Calculated properties

- Ba3La2MoO9 (P-3m1): DFT (r2SCAN) nearest neighbours (Mo–O) 1.92 Å, nearest neighbours (La–O) 2.30 Å, nearest neighbours (Ba–O) 2.88 Å
- Na3NpF7 (Cm): r2SCAN+U nearest neighbours (Np–F) 2.18 Å, nearest neighbours (Na–F) 2.26 Å